Calculated properties

Crystal  Symmetry  Case  Functional  Remark  Result
Ni2Al3  P-3m1  Si on Ni's site  r2SCAN + defect scattering theory  not checked against measurements  isotropic average of the dilute-limit defect resistivity per at.% 12.6 μΩ cm per at.%; a-axis residual resistivity per atomic percent in the dilute limit 9.56 μΩ cm per at.%; c-axis residual resistivity per atomic percent in the dilute limit 18.6 μΩ cm per at.%
ZrSi2 (zirconium disilicide)  Cmcm  Cu substitutional on Si, 4c silicon site, first neighbor another silicon atom 2.39 Å away  LAK + defect scattering theory  not checked against measurements; may not be converged with the cell's size  isotropic average of the dilute-limit defect resistivity per at.% 19.0 μΩ cm per at.%